Computed values

formula; system; functional; mean Bader charge on 3 Hf atoms at 3.4 Å from the defect centre [e]; mean Bader charge on 2 Hf atoms at 3.5 Å from the defect centre [e]; atoms-in-molecules (AIM) charge of one hafnium atom 3.6 Å from the defect's center [e]; atoms-in-molecules (AIM) charge of one oxygen atom 3.6 Å from the defect's center [e]; atoms-in-molecules (AIM) charge of one hafnium atom 3.9 Å from the defect's center [e]; atoms-in-molecules (AIM) charge of one oxygen atom 4.4 Å from the defect's center [e]
monoclinic hafnium(IV) oxide; substitutional niobium on the hafnium site, q = +1; r²SCAN; 2.65; 2.65; 2.65; -1.29; 2.66; -1.35